DFT results

crystal  space group  theory  result
FeMgCuLaO6  Pc, #7  r2SCAN+U  n(Fe 3d) per atom summed over filled states 5.6; Fe 3d-band center vs. VBM (occupied states) -5.47 eV; n(O 2p) per atom summed over filled states 5.0; O 2p-band center vs. VBM (occupied states) -2.46 eV
Zr23S32  P1, #1  r²SCAN  n(Zr 4d) per atom summed over filled states 3.0; n(S 3p) per atom summed over filled states 4.6; sulfur 3p band centre (filled states only, Fermi level at zero) -4.72 eV
Au3IrBa7  Cm, #8  r²SCAN  n(Ba 5p) per atom summed over filled states 6.0; barium 5p band centre (filled states only, Fermi level at zero) -14.36 eV; n(Ir 5d) per atom summed over filled states 8.8; iridium 5d band centre (filled states only, Fermi level at zero) -2.01 eV; n(Au 5d) per atom summed over filled states 9.9; gold 5d band centre (filled states only, Fermi level at zero) -4.60 eV
Mn4WTa5  P4/mmm, #123  r²SCAN  n(Ta 5d) per atom summed over filled states 4.0; tantalum 5d band centre (filled states only, Fermi level at zero) -2.70 eV; n(W 5d) per atom summed over filled states 5.0; tungsten 5d band centre (filled states only, Fermi level at zero) -2.41 eV; n(Mn 3d) per atom summed over filled states 6.0; manganese 3d band centre (filled states only, Fermi level at zero) -1.84 eV